Calculated properties

Formula, Case, Functional, Remark, Result
Ag at the coincidence interface of Cu(111) with two sheets of 2H-MoS2, "solute at the most open of the Cu sites, 1.04 nm² of interface per solute, matching 19:12 surface unit cells, rotated 6.6°, MoS2 at -0.2% and -0.2% strain", r2SCAN+rVV10, "not checked against measurements; an idealized interface, with no sites tried inside the MoS2", E_seg vs. substitutional solute in bulk Cu (E_seg < 0: segregation favored) -0.20 eV
Sb at the Σ13 (320)[001] STGB in fcc Cu, "Cu substitutional site, 2.7 Å off the boundary plane, 1 solute/0.69 nm²", r²SCAN, this method missed its lab check, E_seg vs. substitutional solute in bulk Cu (E_seg < 0: segregation favored) -0.70 eV
W solute at the CSL-matched Cu(111)‖Ti(0001) interface, "Γ = 1/0.66 atoms/nm², 4:3 interface supercell, twisted by 30°, Ti lattice strained -0.6% and -0.6%", RPBE, "not checked against measurements; an idealized interface, with no sites tried inside the Ti", "impurity segregation energy from substitutional solution in bulk copper, energetically most favourable site (negative if bound) -0.76 eV"
Zn segregated to the coincidence interface between Cu(111) and N-terminated wurtzite AlN(000-1), "area per solute 0.72 nm², supercell with 13:9 surface cells, rotation angle 13.9°, in-plane strains in AlN of -2.2% and -2.2%", r²SCAN, "not checked against measurements; an idealized interface, with no sites tried inside the AlN; the cell's two interfaces act on each other across the thin layer", "impurity segregation energy from substitutional solution in bulk copper, energetically most favourable site (negative if bound) -0.54 eV"
In dopant at the coincidence-site-lattice interface between Cu(111) and two stacked graphene sheets, "substitution on the most open Cu site at one solute atom per 0.66 nm², 12:13 surface-cell supercell, twisted 16.1°, graphene strained by -1.5% and -1.5%", r2SCAN+rVV10, "not checked against measurements; an idealized interface, with no sites tried inside the graphene", E_seg vs. substitutional solute in bulk Cu (E_seg < 0: segregation favored) -0.96 eV